rutile (O₂Ti), F interstitial defect
functional: DFT (r2SCAN)
remark: the guest may have taken a host atom's site
nearest-neighbour F–Ti distance, charge state +1: 2.10 angstrom